Compound & System & Theory & Result \\
\hline
non-polar orthorhombic (Pbcn) ZrO2 with S on 3.12% of the anion sites & no applied stress or strain, modeled with a Zr$_{32}$O$_{62}$S$_2$ cell & r²SCAN+rVV10 & Zr effective coordination number 5.6; average bond length of Zr 2.104 Å; O effective coordination number 2.9; average bond length of O 2.102 Å; S effective coordination number 3.9; average bond length of S 2.537 Å \\
antipolar orthorhombic (Pbca) ZrO2 with N on 3.12% of the anion sites and Cl on 3.12% of the anion sites & no applied stress or strain, modeled with a Zr$_{32}$O$_{60}$N$_2$Cl$_2$ cell & r²SCAN+rVV10 & Zr effective coordination number 6.7; average bond length of Zr 2.156 Å; O effective coordination number 3.4; average bond length of O 2.154 Å; N effective coordination number 3.9; average bond length of N 2.119 Å \\